* pyrite-type palladium diarsenide: r2SCAN energy of formation -0.36 eV/atom
* LiAgReI6 (R3), ultrathin sheet, 1 ML: r2SCAN (remark: doubtful: it includes the strain energy of another functional's geometry) energy of formation -0.56 eV/atom
* In3Al3Sb4As2 (Cm): PBEsol energy of formation -0.12 eV/atom
* GeSiCSn (R3m): optB86b-vdW (remark: doubtful: it includes the strain energy of another functional's geometry) energy of formation 0.37 eV/atom
* TiSe (titanium monoselenide) (Pnma): PBEsol energy of formation -1.21 eV/atom; vs expt.: TiSe (phase not stated): formation enthalpy = -222 kJ/mol (298.15 K, provisional value, uncertainty 42 kJ/mol, phase homogeneity range uncertain, calorimetry)
* Ge2SiN4 (Pm): PBE energy of formation -0.34 eV/atom
* 3C-aluminum nitride: PBE (remark: doubtful: it includes the strain energy of another functional's geometry) energy of formation -1.39 eV/atom; vs expt.: AlN (wurtzite, P63mc): formation enthalpy = -318.4 kJ/mol (300 K)
* Mg3Cd2ZnO6 (C2/m): revPBE energy of formation -1.78 eV/atom
* LiCu2P2 (I4/mmm): SevenNet-l3i5 (machine-learned potential) energy of formation -0.32 eV/atom
* Ba3SrZr4O12 (Pm): SevenNet-l3i5 (machine-learned potential) energy of formation -3.23 eV/atom
* Janus PtSSe, ultrathin sheet, 1 ML: PBEsol (remark: doubtful: it includes the strain energy of another functional's geometry) energy of formation -0.37 eV/atom
* Hf4Ti3IrSi8 (Pm): AM05 (remark: doubtful: it includes the strain energy of another functional's geometry) energy of formation -0.79 eV/atom